Computed values

When a W atom (bonded to 5 Cl, and to 3 Ir of the surface) of intact adsorbed WCl5 on clean Ir(111) surface (surface coverage 0.98 nm⁻²) is calculated with r2SCAN+rVV10, the shortest W–Cl bond length is 2.32 angstrom, the length of the longest tungsten–chlorine bond is 2.55 angstrom, the shortest W–Ir_surf bond distance is 2.48 angstrom, the maximum bond length r_max(W–Ir_surf) is 2.80 angstrom and the height relative to the topmost heavy atom of the surface before adsorption is 2.2 angstrom.